Simulation summary

r2SCAN+D4 predicts that P2Te3 (Cm, #8) has a density of 4.86 g/cm³.
r2SCAN+U predicts that MnAs2O6 (P-31m, #162) has a density of 5.29 g/cm³ and an energy above competing phases of -57 meV/atom.
r2SCAN+U gives VAlCa2O6 (R-3, #148) a formation energy of -3.10 eV per atom.
r2SCAN+rVV10 gives Zn2AcGeSi (I4mm, #107) a bulk modulus of 79 GPa.
r2SCAN+U predicts that LiFe2F6 (P42nm) has a formation energy of -2.74 eV per atom.
r2SCAN gives Li2RbF3 (Cmcm, #63) a formation energy of -3.00 eV per atom.
r2SCAN gives W2Mo2B3 (Imm2) a formation energy of -0.32 eV per atom.
PBE gives CrAs (chromium monoarsenide) (Pnma, #62) a calculated band gap of 0.00 eV. Measurements on it find a band gap of 0 eV (MnP type, a metal, no gap).
r2SCAN gives Li2TiO3 (lithium metatitanate) (C2/c, #15) a volume of 8.6 Å³ per atom.
r2SCAN gives MoMnN2 (Pbcm, #57) a largest atomic moment of 3.81 μB, a magnetisation of 0.00 T and a lead of parallel spins over the best other order of -307 meV per magnetic atom.
r2SCAN predicts that BaTiSe3 (barium titanium selenide) (C222_1, #20) has a formation energy of -1.76 eV per atom.
r2SCAN gives Ag4CuMg4Na (P4/m, #83) a formation energy of -0.11 eV per atom.
r2SCAN predicts that BeScB (P6_3/mmc, #194) has a density of 3.09 g/cm³, a cohesive energy of 5.07 eV/atom and a states at Fermi level of 0.386 per eV per atom.
r2SCAN gives LiClO4 (lithium perchlorate) (Cmcm, #63) (species: O2, start: crystal) a mass that the first step gives off as O2 of 60.2 %.
PBEsol, harmonic predicts that AlRbGe2O6 (Cmcm, #63) has a lowest optical phonon at Γ (negative if imaginary) by PBEsol of 24 cm⁻¹, a highest phonon at Γ without the LO shift by PBEsol of 721 cm⁻¹, a lowest phonon among the waves that double the cell (negative if imaginary) by PBEsol of 16 cm⁻¹, a most imaginary phonon (negative, or 0 if there is none) by PBEsol of 0 cm⁻¹, a top of the phonon spectrum by PBEsol of 721 cm⁻¹ and a mean phonon frequency by PBEsol of 398 cm⁻¹.
r2SCAN gives ZrTaB4 (P6/mmm) a magnetic moment of 0.00 μB per atom.
r2SCAN predicts that CaEu3S4 (Pm-3m) has a density of 5.22 g/cm³, an energy above competing phases of 14 meV/atom, a cohesive energy of 5.00 eV/atom and a states at Fermi level of 0.24 per eV per atom.
an independent-particle absorption spectrum (r2SCAN, shifted to HSE06's gap) gives ZrLu2O3F4 (C2, #5) (gap: HSE06, wavelength: 589, thickness: 500) a Abbe number of 62.0.
r2SCAN predicts that Cr2Ag6O9 (R-3, #148) has a volume of 14.2 Å³ per atom.
HSE06 predicts that wurtzite ZnO (P63mc) has a calculated band gap of 2.53 eV. When it is measured, the band gap is 3.37 eV (wurtzite).
r2SCAN gives Cu4KSe3 (P4/mmm, #123) a formation energy of -0.45 eV per atom.
r2SCAN+U+rVV10 gives CoCs2Cl5 (P4/mmm, #123) a spin polarisation of a current along its best direction of 0.0 %, a largest altermagnetic splitting of 0.00 eV and a mean altermagnetic splitting of 0.000 eV.
PBE force theorem predicts that MnCoSi (Ima2) (transition: Curie) has a Curie-Weiss temperature by the force theorem of 912 K, a magnon bandwidth by the force theorem of 553 meV and a spin-wave stiffness by the force theorem of 285 meV Å².
r2SCAN gives Sn5GeAs4 (P3m1, #156) a magnetic moment of 0.00 μB per atom.